{"formula": "Pt2Cu", "case": "(0001) film, about 13 Å thick, with Ni for the outermost Pt", "xc": "r2SCAN meta-GGA", "density of states within about 0.2 eV of the Fermi level [states/eV per atom]": 0.627, "spin polarisation near the Fermi level [%]": -30.17, "largest spin moment on one atom [μB]": 0.855}
{"formula": "tetragonal GaBP₂", "sg": "P-4m2", "case": "Bi_P center, 1 out of 16", "xc": "SCAN+rVV10", "remark": "doubtful: it includes the strain energy of another functional's geometry", "substitution energy [eV]": 2.53}
{"formula": "trigonal Pd₂SnSe₃", "sg": "P-3m1", "case": "(0001) slab, d_slab = 10.0 Å", "xc": "r2SCAN meta-GGA", "mean distance to the nearest neighbour [Å]": 2.560, "distance between the film's outermost nuclei [Å]": 8.076, "shortest distance between two atoms [Å]": 2.503}
{"formula": "trigonal PtTiNb₂S₈", "sg": "P3m1", "xc": "r²SCAN-L", "density of states within about 0.4 eV of the Fermi level [states/eV per atom]": 0.392}
{"formula": "tetragonal MgLaIrSi₂", "sg": "I-4m2", "case": "(100) slab, d_slab = 6.2 Å", "xc": "optB86b-vdW", "density of states within about 0.2 eV of the Fermi level [states/eV per atom]": 0.613}
{"formula": "ζ′-Au₅Sn", "xc": "r2SCAN meta-GGA", "density of states within about 0.4 eV of the Fermi level [states/eV per atom]": 0.276}
{"formula": "Zr3C2O", "sg": "C2/m", "case": "(010) surface, 9.8 Å film", "xc": "BEEF-vdW", "work function [eV]": 3.06}
{"formula": "tetragonal CaPd₄Sn₂", "sg": "I4/mcm", "xc": "HSE06 hybrid DFT", "theoretical band gap [eV]": 0.00}
{"formula": "SrZnO2", "sg": "Pna21", "case": "(100) surface, 9.4 Å film", "xc": "PBEsol+U", "remark": "doubtful: it includes the strain energy of another functional's geometry", "surface energy [J/m²]": 0.72}
{"formula": "IrCo4Ag3", "sg": "P3m1", "xc": "SevenNet-l3i5 (machine-learned potential)", "volume [Å³ per atom]": 14.1}
{"formula": "rhombohedral BeCd₄SSe₄", "sg": "R3m", "xc": "r2SCAN meta-GGA", "hole mass (harmonic mean over directions) [m_e]": 0.335}
{"formula": "monoclinic SnGe₂Si₅", "sg": "Pm", "case": "Ga_Ge center (next to 3 Si and 1 Sn), 1 out of 8", "xc": "r²SCAN+rVV10", "substitution energy [eV]": 0.40}